DFT results

hexagonal U5Sb4 (uranium antimonide) (P6_3/mcm) was studied in r2SCAN+rVV10, where its formation energy equals -0.55 eV per atom. MnO2 (Pbcn) was studied in r2SCAN+U+rVV10, where its formation energy equals -1.83 eV per atom. Measurements on MnO2 (pyrolusite, P42/mnm) find a formation enthalpy of -520 kJ/mol (298 K). Within r2SCANh, tetragonal CoF3 (cobalt fluoride) (P4_2/mnm) is found to have a formation energy of -2.28 eV per atom. In the lab, CoF3 (R-3c) shows a formation enthalpy of -187 kcal/mol (single crystal, 298 K). Within r²SCAN, orthorhombic BaCdAs (barium cadmium arsenide) (Cmc2_1) is found to have a formation energy of -0.94 eV per atom. Within r2SCAN+rVV10, monoclinic NaOH (P2_1/m) is found to have a formation energy of -1.46 eV per atom. When NaOH (rhombic, Cmcm) is measured, the formation enthalpy is -425 kJ/mol (298 K). tetragonal YMn4Ni2Ge2 (yttrium manganese nickel germanide) (I4/mmm) was studied in r2SCAN+rVV10, where its formation energy equals -0.42 eV per atom. monoclinic Ba2LaBiO6 (barium lanthanum bismuth oxide) (C2/m) was studied in r2SCAN+rVV10, where its formation energy equals -2.67 eV per atom. Within r²SCAN, triclinic RhGe3BAs4 (P1) is found to have a formation energy of -0.21 eV per atom. cubic intermetallic KLi2Bi (Fm-3m) was studied in r2SCAN+rVV10, where its formation energy equals -0.56 eV per atom. Within r2SCAN+rVV10, trigonal CaFeO2(OH) (P-3m1) is found to have a formation energy of -2.08 eV per atom. Within r2SCAN+U, monoclinic Mn5O9 (manganese oxide) (C2/m) is found to have a formation energy of -1.85 eV per atom. AgTcF7 (P-1) was studied in r2SCAN+rVV10, where its formation energy equals -1.97 eV per atom. monoclinic Y2MnCrO6 (yttrium manganese chromium oxide) (P2_1/c) was studied in r²SCAN, where its formation energy equals -3.10 eV per atom. orthorhombic KAlTe2 (potassium aluminum telluride) (P2_12_12_1) was studied in HSEsol, where its formation energy equals -0.89 eV per atom. Within r²SCAN, orthorhombic BaSr2As2 (barium strontium arsenide) (Pnma) is found to have a formation energy of -1.30 eV per atom. Within r2SCANh, orthorhombic Sr5CaGe2H4 (Amm2) is found to have a formation energy of -0.62 eV per atom.